Computed values

hexagonal close-packed Zr, -3.6% (0001) biaxial strain | DFT (PBEsol) | a 3.070 angstrom | cell length c 5.305 angstrom | theoretical density 6.995 g/cc | ⟨d$_{NN}$⟩ 3.070 angstrom | minimum first-shell distance around Zr 3.070 angstrom | longest Zr–neighbour distance in the first coordination sphere 3.190 angstrom [experimental value: unstrained Zr (hexagonal, P63/mmc): density 6.49 g/cm³; unstrained Zr (α, P63/mmc): a = 3.23, c = 5.14 Å]
Zn$_5$S$_2$Se$_2$Te (R3m) | DFT-LDA | enthalpy of formation -0.59 eV atom⁻¹